Simulation summary

With r2SCAN, we obtain for an In atom (bonded to 5 O; 3.56 Å from the defect) at an O vacancy holding one H (charge +1; as H on metal; the missing O was bonded to 1 In, 1 Ga and 1 Zn; nearest metals In at 2.0 Å, Zn at 2.0 Å, Ga at 3.4 Å, In at 3.6 Å and Zn at 4.1 Å) in low-density a-InGaZnO$_4$ (ρ = 4.75 g/cm³) (remark: not checked against measurements; a learned potential made the glass; without the cell's charged background, about 0.2 eV higher per unit of positive charge; with the core hole its sign may differ) an In 1s XPS binding energy shift (initial-state approximation) referenced to the mean of all In sites in the defect-free film of -0.71 eV and an initial-state contribution to the In 1s binding energy shift, referenced to the same atom with no defect present of 0.11 eV.